Calculated properties

## InAlPAs in P3m1, (11-20) slab, 8.2-Å-thick slab
DFT (PBE) results
calculated band-gap energy: 1.46 eV

## Hf2TiC3 in Immm, (0 1 0) slab, 9.0-Å-thick slab
DFT (PBE) results
calculated band-gap energy: 0.00 eV

## TiBrCl in P4/nmm
DFT-LDA results
calculated band-gap energy: 0.51 eV

## Al2AsP in P-4m2
WC results
calculated band-gap energy: 1.15 eV

## In4Al2B2Sb7As in Amm2
DFT (PBEsol) results
calculated band-gap energy: 0.00 eV

## MgZnTe2 in R3m, (11-20) slab, 6.6-Å-thick slab
HSE06@PBE results
calculated band-gap energy: 2.56 eV

## Ge5SiAsP5 in Cm
PBE+D3(BJ) results
calculated band-gap energy: 0.34 eV

## C15 HfNi2 in Fd-3m
revPBE results
calculated band-gap energy: 0.00 eV

## AlBN2 in R3m, (11-20) surface, 4.3 Å film
HSE06@PBE results
calculated band-gap energy: 2.42 eV

## CsKF2 in P4/mmm, (1 1 0) slab, 11.7-Å-thick slab
HSE06@PBE results
calculated band-gap energy: 6.28 eV

## TaB2, (11-20) surface slab, roughly 9 Å in thickness, outermost Ta sites occupied by Nb
PW91 results
calculated band-gap energy: 0.00 eV

## cubic vacancy-ordered double perovskite Rb2SnI6
PBEsol0 results
calculated band-gap energy: 1.26 eV